DFT results

Compound	Symmetry	System	Theory	Remark	Result
hexagonal La2O3	P-3m1	N on O's site next to Si on La's site	DFT-r2SCAN	N_O–Si_La(+6) may not be converged; the host may rearrange around N_O(+5); N_O(+5) may not be converged	binding energy Eb for N_O (q = +5) + Si_La (q = +1) -> (N_O–Si_La) (q = +6) (isolated defects minus complex) 0.68 eV
SrMg2N2	P-3m1	(10-10) surface, ending in half a plane of Sr over MgN	DFT-r2SCAN	-	energy of the lowest unoccupied surface state below the CBM 1.35 eV; mean in-plane tensile surface stress -0.1 N/m
orthorhombic perovskite gadolinium orthogallate(110) surface	-	O-terminated, with half a layer of O and Gd beneath, from the bulk band edges	DFT-r2SCAN	-	EA 2.42 eV
BiS2	C2/m	S vacancy, site 4i at 0.42 0 0.47	DFT-HSE06	-	charge-state transition level (0/-2) referenced to the VBM 1.26 eV; charge-state transition level (0/-2) under the CBM 0.43 eV